DFT results

tetragonal TlCuTe2 (I-42d) | DFT-r2SCAN | energy of formation: -0.2 eV per atom [experiment: TlCuTe2 (phase not stated): formation enthalpy -72.6 kJ/mol (298 K, EMF)]
cubic AlIrZrMg (F-43m) | DFT-r2SCAN | energy of formation: -0.8 eV per atom